| Compound | Symmetry | Case | Theory | Remark | Result |
|---|---|---|---|---|---|
| (001) tetragonal ScHf4N4 surface | I4/m, tetragonal | film 4.5 angstroms in thickness | r2SCAN+D3(BJ)-ATM+SOC | - | density of states N(E) averaged over approximately E_F ± 0.2 eV 0.394 states/eV per atom |
| CoPt2Ni | R-3m | - | r2SCAN | - | formation energy from the elements -0.09 eV atom⁻¹ |
| cubic CoPt3 | Pm-3m, cubic | Pd_Pt center, substituted fraction x = 1/24 | PBEsol | - | density of states N(E) averaged over approximately E_F ± 0.4 eV 1.323 states/eV per atom; spin polarization near E_F -44.57 %; total spin moment m_s of the cell 21.74 μB; max. atomic spin moment m_s 1.922 μB |
| monoclinic Ti5Ga3 | C2/c, monoclinic | neutral V_Ga center (next to 2 Ga and 8 Ti), 32-atom simulation cell | vdW-DF-C09 | - | density of states N(E) averaged over approximately E_F ± 0.4 eV 1.184 states/eV per atom; spin polarization near E_F -4.05 %; total spin moment m_s of the cell 8.726 μB; max. atomic spin moment m_s 0.747 μB |
| Ga2PAs | P-4m2 | neutral Ga vacancy (next to 4 P), 32-atom cell, from the pure elements | PBEsol | doubtful | formation enthalpy 3.94 eV |
| (010) monoclinic Cd3ZnS3Te surface | Cm, monoclinic | film 4.1 angstroms in thickness | PET-MAD-S 1.6 (machine-learned potential) | - | surface energy per unit area 0.27 J m-2 |
| (001) orthorhombic Sr2SiO4 surface | Fddd, orthorhombic | film 16.1 angstroms in thickness | r2SCAN+D4 | - | EA 1.89 eV |
| (110) inverse Heusler Fe2CoSi surface | - | film 7.8 angstroms in thickness | r2SCAN+rVV10 | - | surface energy per unit area 2.62 J m-2 |
| (11-20) rhombohedral Cd2Zn3S2Se3 surface | R3m, rhombohedral | film 8.0 angstroms in thickness | PBEsol | - | surface energy per unit area 0.35 J m-2 |
| rhombohedral ZrInSeS | R3m, rhombohedral | - | PET-OMat-S (machine-learned potential) | - | bulk modulus 30 GPa |
| (010) orthorhombic BaCu2Ga5 surface | Immm, orthorhombic | film 17.7 angstroms in thickness | HSE06 | - | density of states N(E) averaged over approximately E_F ± 0.2 eV 0.269 states/eV per atom |
| rock-salt GaTe | Fm-3m | Br substituting for Te, 1 in 27 | r2SCAN | - | substitution energy -0.47 eV |
| (010) monoclinic Y4CuIn surface | P2_1/m, monoclinic | film 7.0 angstroms in thickness | r2SCAN+SOC | - | work function Φ 2.64 eV |
| monoclinic SnTiNb2S8 | C2, monoclinic | Ag_Sn center, substituted fraction x = 1/4 | HSE06+D3(BJ) | doubtful: the cells may differ in a second way, such as a distortion that only some of them made, so their differences needn't come from the stated change | substitution energy 0.94 eV |
| orthorhombic Mg2SnSiN4 | P222_1, orthorhombic | neutral V_Sn center, 32-atom simulation cell | DD-r2SCANH | - | calculated largest energy gap near the Fermi level 2.363 eV; calculated energy gap between occupied and unoccupied states 2.363 eV; total spin moment m_s of the cell 4 μB; max. atomic spin moment m_s 0.769 μB |
| (010) monoclinic Mg2CdO3 surface | Cc, monoclinic | film 10.1 angstroms in thickness | HSE06 | - | surface energy per unit area 1.13 J m-2 |
| Ca2Cu8SbAs3 | Amm2 | - | PET-OMat-S (machine-learned potential) | - | formation energy from the elements -0.32 eV atom⁻¹ |
| (10-10) hexagonal Mg3Y3CuGe2 surface | P-62m, hexagonal | film 18.6 angstroms in thickness | MS-PBEl | - | work function Φ 2.90 eV |
| cubic Ba3MgO | Pm-3m, cubic | - | r2SCAN | - | bulk modulus 28 GPa |
| monoclinic SrPt3P | C2/m, monoclinic | Al_Pt center (12-fold site), substituted fraction x = 1/18 | BEEF-vdW | - | density of states N(E) averaged over approximately E_F ± 0.4 eV 0.394 states/eV per atom |
| hexagonal PuCl3 | P6_3/m, hexagonal | Ti_Pu center, substituted fraction x = 1/6 | PBEsol+SOC | doubtful | density of states N(E) averaged over approximately E_F ± 0.4 eV 1.310 states/eV per atom |
| tetragonal Pt3In | I4/mmm, tetragonal | - | r2SCAN | - | density of states N(E) averaged over approximately E_F ± 0.2 eV 0.826 states/eV per atom; average v_F 3.627 10⁵ m/s |
| orthorhombic BaYAgSSe2 | Cmcm, orthorhombic | Sb_Se center, substituted fraction x = 1/12 | r2SCAN+rVV10 | doubtful | total spin moment m_s of the cell 1 μB; max. atomic spin moment m_s 0.279 μB |
| trigonal HfSnSe2Te2 | P-3m1, trigonal | neutral Sn_Se center, 24-atom simulation cell | rVV10 | - | density of states N(E) averaged over approximately E_F ± 0.4 eV 0.344 states/eV per atom |